Calculated properties

At the HISS level, H_i in a-InGaSnZnO (In:Ga:Sn:Zn = 2:1:1:2) (145-atom sample no. 1) (remark: a learned potential made the glass; the activation energy is too high, to judge by measurements on In-Ga-Zn oxides) shows a macroscopic migration barrier, highest saddle on the easiest long-range path minus deepest-site energy, q = +1 of 1.63 eV.

At the HSE06 level, interstitial H in amorphous In-Hf oxide (In:Hf = 5:1) (155-atom sample no. 2) (remark: a learned potential made the glass; the activation energy is too high, to judge by measurements on In-Ga-Zn oxides) shows a macroscopic migration barrier, highest saddle on the easiest long-range path minus deepest-site energy, q = +1 of 1.25 eV.